With DD-r²SCAN, we obtain for an Au interstitial defect in 4H-SiC (space group P63mc) (net spin 1 μB at charge 0 and 0 μB at charge -1, in a metastable form at charge 0) (remark: one charge is never the lowest (negative U)) a mass-weighted displacement ΔQ between the charge states (0/-1) of 1.61 amu^½ Å and a largest displacement of an atom between the charge states (0/-1) of 0.13 Å. With r2SCAN, we obtain for C incorporated on the O sublattice in m-HfO2 (on the O site with 3 Hf neighbours at a mean 2.08 Å, net spin 1 μB at charge +5 and 0 μB at charge +4) (remark: it has rearranged away from the named sites; one charge is never the lowest (negative U)) a mass-weighted displacement ΔQ between the charge states (+5/+4) of 12.03 amu^½ Å and a largest displacement of an atom between the charge states (+5/+4) of 2.39 Å. With DD-r²SCAN, we obtain for O incorporated on the N sublattice in β-Si3N4 (on the N site with 3 Si neighbours at a mean 1.74 Å, net spin 1 μB at charge -2 and 0 μB at charge -3, in a metastable form at charge -2) (remark: it has rearranged away from the named sites; one charge is never the lowest (negative U)) a mass-weighted displacement ΔQ between the charge states (-2/-3) of 1.47 amu^½ Å and a largest displacement of an atom between the charge states (-2/-3) of 0.19 Å. Calculations on Ge on Ga's site next to interstitial H in wurtzite GaN (space group P63mc) (net spin 0 μB at charge +2 and 1 μB at charge +1, in a metastable form at charge +2) with DD-r²SCAN (remark: one charge is never the lowest (negative U); the pair isn't bound at some charges) yield a mass-weighted displacement ΔQ between the charge states (+2/+1) of 5.43 amu^½ Å and a largest displacement of an atom between the charge states (+2/+1) of 0.55 Å. Calculations on interstitial H near the Si(110)/SiO2 interface (0.0 Å into the Si from interface 2, bonded to 1 O at charge +1, bonded to 1 Si at charge -1) with HSE06 (remark: one site in one model; its depth differs with its charge; this method missed its lab check; includes rebonding) yield a mass-weighted displacement ΔQ between the charge states (+1/-1) of 5.9 amu^½ Å. Calculations on Re on Si's site in diamond cubic Si (space group Fd-3m) (net spin 1 μB at charge 0 and 0 μB at charge -1) with HSE06 yield a mass-weighted displacement ΔQ between the charge states (0/-1) of 0.59 amu^½ Å and a largest displacement of an atom between the charge states (0/-1) of 0.04 Å. Calculations on interstitial H near the interfaces of HfO2 on an interfacial SiO2 layer on Si(110) (2.3 Å into the amorphous HfO2 from interface 3, the second interface of SiO2 with HfO2, bonded to 1 O at charge +1, bonded to 3 Hf at charge -1) with HSE06 (remark: one site in one model; one charge is only metastable; this method missed its lab check; includes rebonding) yield a mass-weighted displacement ΔQ between the charge states (0/-1) of 13.5 amu^½ Å. With HISS, we obtain for the O self-interstitial in ZnGaInO4 (space group P2/m) (with its cations ordered, net spin 0 μB at charge +2 and 1 μB at charge +1) a mass-weighted displacement ΔQ between the charge states (+2/+1) of 9.39 amu^½ Å and a largest displacement of an atom between the charge states (+2/+1) of 0.98 Å.